DFT results

Na_{Al} in ordered Ga0.25Al0.75P in P-43m, no. 215 (alloy with ordered site occupancies) was studied in DD-RSH-CAM, where its distance from the Na atom to its nearest neighbour, P (charge -1) equals 2.58 Å, its displacement of the Na atom from the lattice site (charge -1) equals 0.19 Å, its distance from the Na atom to its nearest neighbour, P (charge -2) equals 2.57 Å and its displacement of the Na atom from the lattice site (charge -2) equals 0.02 Å.